First-principles data

Task: estimate the DFT (r2SCAN) result for the Σ57 (227)[1-10] symmetric tilt grain boundary in fcc Ir (remark: not checked against measurements; the cut leaves faces that lie above the crystal's plain ones).
Answer: work of separation 5.16 J/m²

Task: estimate the DFT (r2SCAN) result for the Σ15 (5-12)[11-2] symmetric tilt grain boundary in CsCl-type RuAl (remark: not checked against measurements).
Answer: work of separation 3.70 J/m²

Q: What does DFT (PBEsol) give for the Σ33(441)[11̄0] symmetric tilt boundary in a bcc Mo bicrystal (remark: not checked against measurements)?
A: The work of separation is 4.73 J/m².

Q: What does RPBE give for the (325̄1) twin boundary of hexagonal close-packed Ru (remark: not checked against measurements)?
A: The work of separation is 4.36 J/m².